HfPtS4 (P2/m, #10) was studied in rev-vdW-DF2, where its hole conductivity effective mass (directional harmonic mean) equals 0.570 mₑ.

A 2D sheet of GeSiO3 (R-3, #148) (2 layers) was studied in LDA, where its hole conductivity effective mass (directional harmonic mean) equals 0.983 mₑ.

LiNa2AgO2 (C2/c, #15) was studied in r2SCAN+rVV10, where its hole conductivity effective mass (directional harmonic mean) equals 2.114 mₑ and its maximum phonon frequency at Γ (simulation cell) equals 544.5 1/cm.

Within PBE, ScZnAlO4 (R3m) (remark: doubtful) is found to have a hole conductivity effective mass (directional harmonic mean) of 1.843 mₑ.

Within PBE+D3(BJ), Hf3SeS5 (P31m, #157) is found to have a hole conductivity effective mass (directional harmonic mean) of 0.593 mₑ, a G_Hill of 27.60 GPa, a Young's modulus E in the Hill approximation of 66.68 GPa, a maximum phonon frequency at Γ (simulation cell) of 321.9 1/cm, a HfSe2–HfS2 mixing energy (P-3m1 endmembers as reference) of 1.308 meV per atom and a Poisson's ratio (Voigt–Reuss–Hill average) of 0.208.

ordered Mg0.5Zn0.5Se (P3m1, #156) was studied in PBEsol, where its hole conductivity effective mass (directional harmonic mean) equals 0.335 mₑ, its G_Hill equals 19.18 GPa, its Young's modulus E in the Hill approximation equals 51.55 GPa, its elastic constant C11 equals 82.41 GPa and its elastic constant C12 equals 43.35 GPa.

Within PBEsol, KH2OBr3 (Pc, #7) (remark: doubtful) is found to have a hole conductivity effective mass (directional harmonic mean) of 1.964 mₑ.

Within PBE, AlB5P5N (P31m, #157) is found to have a hole conductivity effective mass (directional harmonic mean) of 0.384 mₑ and an Al6P5N–B6P5N mixing energy (P31m endmembers as reference) of 123.0 meV per atom.

A 2D sheet of MgCl2 (Pmma, #51) (2 layers) was studied in r2SCAN+D3(BJ), where its hole conductivity effective mass (directional harmonic mean) equals 1.100 mₑ.

Within r²SCAN, Pb6CdHgSe2Te6 (Imm2, #44) (remark: doubtful: the gap is so narrow that the bands may be inverted) is found to have a hole conductivity effective mass (directional harmonic mean) of 0.106 mₑ.

GeSn4SiN8 (Pm, #6) was studied in PBEsol (remark: doubtful), where its hole conductivity effective mass (directional harmonic mean) equals 6.273 mₑ.

A 2D sheet of BiPTa2O4S4 (Cm, #8) (2 layers) was studied in PBE+D3(BJ), where its hole conductivity effective mass (directional harmonic mean) equals 3.137 mₑ.

La2HfZrO7 (Imma, #74) was studied in PBEsol, where its hole conductivity effective mass (directional harmonic mean) equals 0.766 mₑ.

Within rev-vdW-DF2, ScIn2AlGa2N6 (Cm) is found to have a hole conductivity effective mass (directional harmonic mean) of 0.689 mₑ.

Within LDA, ordered In0.75Al0.25Te (Cmcm, #63) (remark: doubtful: the gap is so narrow that the bands may be inverted) is found to have a hole conductivity effective mass (directional harmonic mean) of 0.364 mₑ.

Y2Bi2Se3Te3 (Cm) was studied in LDA, where its hole conductivity effective mass (directional harmonic mean) equals 0.362 mₑ.

HfZrSn2O8 (I-4, #82) was studied in PBE (remark: doubtful), where its hole conductivity effective mass (directional harmonic mean) equals 2.255 mₑ.

A sheet of 1T-SnSe2 (P-3m1) (2 layers) was studied in LDA, where its hole conductivity effective mass (directional harmonic mean) equals 0.301 mₑ.

Within LDA, a sheet of Ge2TeSe is found to have a hole conductivity effective mass (directional harmonic mean) of 0.187 mₑ and a mixing enthalpy ΔH_mix with respect to GeTe and GeSe in the same 2D structure of 10.29 meV per atom.

Within PBE, Ag2CS3 (Cmc21) (remark: doubtful: the gap is so narrow that the bands may be inverted) is found to have a hole conductivity effective mass (directional harmonic mean) of 0.701 mₑ.

Within optB88-vdW, TiZr2SiO8 (C2/m) is found to have a hole conductivity effective mass (directional harmonic mean) of 1.996 mₑ.

InGaAl2Sb4 (Cm, #8) was studied in r²SCAN, where its hole conductivity effective mass (directional harmonic mean) equals 0.125 mₑ.

Cs2MgZnF6 (Fm-3m, #225) was studied in LDA (remark: doubtful), where its hole conductivity effective mass (directional harmonic mean) equals 2.359 mₑ.

Within PBEsol, otavite (CdCO3) (R-3c, #167) is found to have a hole conductivity effective mass (directional harmonic mean) of 1.642 mₑ.